Simulation summary

Compound	Space group	System	Functional	Mean IS (vs. CaSnO3 or SnO2) [mm/s]
Ba1 Fe1 Sn3	I4mm, No. 107	Sn-119 Moessbauer spectrometry	r2SCAN meta-GGA	2.21
Na2SrSn4	C2/c	119Sn Mössbauer spectrum	r2SCAN meta-GGA	2.32
O12 Sn3 Sr4 V1	Fmmm, No. 69	Sn-119 Moessbauer spectrometry	r2SCAN meta-GGA	-0.05
Ag3 Sn1	Cmcm, No. 63	Sn-119 Moessbauer spectrometry	r2SCAN meta-GGA	2.12
CoSn6Sb	C2/m	119Sn Mössbauer spectrum	r2SCAN meta-GGA	2.40
Al1 Ba3 Sn2	Pnma, No. 62	Sn-119 Moessbauer spectrometry	r2SCAN meta-GGA	1.94
Sn3 Sr2 Zn5	Ibam, No. 72	Sn-119 Moessbauer spectrometry	r2SCAN meta-GGA	1.89
Pt2 Sn3 Sr3	Cmcm, No. 63	Sn-119 Moessbauer spectrometry	r2SCAN meta-GGA	1.94
HoV6Sn6	P6/mmm	119Sn Mössbauer spectrum	r2SCAN meta-GGA	1.79
Ca3CuSn3	C2/m	119Sn Mössbauer spectrum	r2SCAN meta-GGA	1.92
Ca1 Pd5 Sn3	Cmcm, No. 63	Sn-119 Moessbauer spectrometry	r2SCAN meta-GGA	1.78
Ba2MgAl3Sn4	P-4m2	119Sn Mössbauer spectrum	r2SCAN meta-GGA	2.03
As1 Sb4 Sn5	I4/mmm, No. 139	Sn-119 Moessbauer spectrometry	r2SCAN+rVV10	2.52
Cu10Co4MnSn5S20	I-4	119Sn Mössbauer spectrum	r2SCAN meta-GGA	1.69
Ga1 La2 Rh4 Sn3	P-4m2, No. 115	Sn-119 Moessbauer spectrometry	r2SCAN meta-GGA	1.67
F10 Na4 Sn3	C2/c, No. 15	Sn-119 Moessbauer spectrometry	r2SCAN meta-GGA	3.01
Ba2SrPd4Sn3	P-4m2	119Sn Mössbauer spectrum	r2SCAN meta-GGA	1.86
Au3 Ba2 Sb1 Sn4	P-4m2, No. 115	Sn-119 Moessbauer spectrometry	r2SCAN meta-GGA	2.20
Ag4 Ba3 Sn8	C2/m, No. 12	Sn-119 Moessbauer spectrometry	r2SCAN meta-GGA	2.22
Au3 La2 Pt1 Sn4	P-4m2, No. 115	Sn-119 Moessbauer spectrometry	r2SCAN meta-GGA	1.86
BaSn5Te7	Cmcm	119Sn Mössbauer spectrum	r2SCAN+rVV10	3.12
Sn3 Sr1 Zn1	I4mm, No. 107	Sn-119 Moessbauer spectrometry	r2SCAN meta-GGA	2.31
La4Ni3Sn8	Pmm2	119Sn Mössbauer spectrum	r2SCAN meta-GGA	1.92
Ca2AgAu3Sn4	P-4m2	119Sn Mössbauer spectrum	r2SCAN meta-GGA	1.98
Ba2Ir3AgSn4	P-4m2	119Sn Mössbauer spectrum	r2SCAN meta-GGA	1.77
Au3 Pd1 Sn4	P2/c, No. 13	Sn-119 Moessbauer spectrometry	r2SCAN meta-GGA	2.34
Ti2AlSn3	Amm2	119Sn Mössbauer spectrum	r2SCAN meta-GGA	1.93
SrCuSn4	P21/m	119Sn Mössbauer spectrum	r2SCAN meta-GGA	2.40
Nb1 Sn2	Fddd, No. 70	Sn-119 Moessbauer spectrometry	r2SCAN meta-GGA	2.12
O8 S2 Sn1	P21/c, No. 14	Sn-119 Moessbauer spectrometry	r2SCAN meta-GGA	-0.19
Ba4 Bi3 Sn9	P63/mmc, No. 194	Sn-119 Moessbauer spectrometry	r2SCAN meta-GGA	2.47
As1 P4 Sn5	Immm, No. 71	Sn-119 Moessbauer spectrometry	r2SCAN meta-GGA	2.45